Computed values

At the DFT-r2SCAN level, BaYb3O4 [No. 166] shows a density of 9.83 g/cm³, an energy above competing phases of 40 meV/atom, a cohesive energy of 5.47 eV/atom and a states at Fermi level of 0.79 per eV per atom.
According to r2SCAN+U, Ba2Pb2Mn3O10 [No. 64] has a density of 7.17 g/cm³ and an energy above competing phases of 54 meV/atom.